Computed values

[HSE06-D3(BJ)//r2SCAN+rVV10] amorphous SiO2 with 4.1 OH per nm², reaction O-[C3H9Si]* + AlMe2(OiPr) → O-AlMe(OiPr)* + [C3H9Si]Me (AlMe2(OiPr) = isopropoxodimethylaluminium) at a full inhibitor layer of (dimethylamino)trimethylsilane (bound by SiMe3(NMe2) + H* → SiC3H9* + C2H7N; 2.8 per nm²), 1.45 nm² cell (remark: not checked against measurements; one patch of a glass that a learned potential made; the slab has a lower form): transition-state energy referenced to the reactants at infinite separation = 1.02 eV, transition-state energy relative to the adsorbed state = 1.72 eV, ΔE_rxn (separated reactants → adsorbed products) = -1.09 eV, reaction energy between isolated reactants and isolated products = -0.55 eV
[optB88-vdW//r2SCAN+rVV10] Cu(111) (clean surface), reaction [C8H17S]* + HfCl4 → Cl* + [C8H17S]HfCl3 at a full inhibitor layer of 1-octanethiol (bound by OctSH → C8H17S* + ½ H2; 6.1 per nm²), A = 1.48 nm² per cell (remark: not checked against measurements; from a constrained structure, not a true saddle): transition-state energy referenced to the reactants at infinite separation = 3.51 eV, transition-state energy relative to the adsorbed state = 3.96 eV
[rev-vdW-DF2//r2SCAN+rVV10] Ru(0001) (clean surface), reaction [C2H5O]* + MoCl5 → Cl* + [C2H5O]MoCl4 at a full inhibitor layer of ethanol (bound by EtOH → C2H5O* + ½ H2; 5.7 per nm²), A = 1.57 nm² per cell (remark: not checked against measurements; a lower path may exist; from a constrained structure, not a true saddle; the products lie above the transition state; the top may be a constrained point on the way into the layer): transition-state energy referenced to the reactants at infinite separation = -0.49 eV
[rev-vdW-DF2//r2SCAN+rVV10] W(110) (clean surface), reaction TaCl5 → TaCl4* + Cl* at a full inhibitor layer of (dimethylamino)trimethylsilane (bound by SiMe3(NMe2) → SiC5H14N* + ½ H2; 2.0 per nm²), A = 1.48 nm² per cell (remark: not checked against measurements; the inhibitors move aside, over an unknown barrier; the top may be a constrained point on the way into the layer): transition-state energy referenced to the reactants at infinite separation = -0.38 eV
[r2SCAN+rVV10] amorphous Si3N4 with 4.3 NH2 and 4.3 NH per 100 Å² of surface, reaction [C11H19O2]* + Ru(tmm)(CO)3 → [C11H19O2]Ru(tmm)(CO)2* + CO (Ru(tmm)(CO)3 = tricarbonyl(trimethylenemethane)ruthenium) at a full inhibitor layer of 2,2,6,6-tetramethyl-3,5-heptanedione (enol) (bound by Hthd + NH2* → C11H19O2* + NH3; 1.7 per nm²), less one molecule per cell,, A = 1.16 nm² per cell (remark: not checked against measurements; an unconfirmed saddle; its edge-sharing tetrahedra may be unusually reactive; one patch of a glass that a learned potential made; the reference layer relaxed to a lower form; the slab has a lower form): transition-state energy referenced to the reactants at infinite separation = 1.51 eV, transition-state energy relative to the adsorbed state = 2.28 eV
[r2SCAN+rVV10] OH-terminated amorphous HfO2 (6.7 OH nm⁻²), reaction O-H* + HfCl4 → O-HfCl3* + HCl at a full inhibitor layer of 2,2,6,6-tetramethyl-3,5-heptanedione (enol) (bound by Hthd + OH* → C11H19O2* + H2O; 1.7 per nm²), A = 1.19 nm² per cell (remark: not checked against measurements; a surface atom is drawn up, over an unknown barrier; an unconfirmed saddle; one patch of a glass that a learned potential made): transition-state energy referenced to the reactants at infinite separation = 0.60 eV, transition-state energy relative to the adsorbed state = 1.03 eV, ETS(inhibited) − ETS(uninhibited), each at its best site = 2.24 eV
[rev-vdW-DF2//r2SCAN+rVV10] amorphous Al2O3 with 7.2 OH per nm², reaction OH* + benzotriazole → C6H4N3* + H2O, 1.11 nm² cell (remark: r2SCAN+rVV10 missed its lab check on barriers; a higher saddle may lie on the way; one patch of a glass that a learned potential made; other bonds change too; the slab has a lower form): transition-state energy referenced to the reactants at infinite separation = -0.79 eV
[rev-vdW-DF2//r2SCAN+rVV10] pristine TiN(100), reaction MoCp2H2 → MoH2(C5H5)* + C5H5* (MoCp2H2 = bis(cyclopentadienyl)dihydridomolybdenum) at a full inhibitor layer of acetylacetone (enol) (bound by Hacac → C5H7O2* + ½ H2; 3.4 per nm²), A = 1.78 nm² per cell (remark: not checked against measurements; a structure isn't fully relaxed; from a constrained structure, not a true saddle): transition-state energy referenced to the reactants at infinite separation = 4.90 eV, transition-state energy relative to the adsorbed state = 5.40 eV, ETS(inhibited) − ETS(uninhibited), each at its best site = 6.58 eV